Calculated properties

* β-Ga2O3 [C2/m], Zn on Ga's site next to interstitial Li, charge +1, spin 1/2, on the Ga site with 4 O at a mean 1.84 Å, about C1 symmetry, nucleus: Ga with 4 O at 1.81 to 1.90 Å, 1.9 Å from the atom with the most spin: r²SCAN on HSE06 geometries (remark: the isotropic part lacks core polarization; in a test radical the isotropic part was over 25% off the all-electron value) Fermi contact term for ⁶⁹Ga -60.1 MHz, ⁶⁹Ga anisotropic hyperfine parameter b (A∥ = a + 2b) -1.07 MHz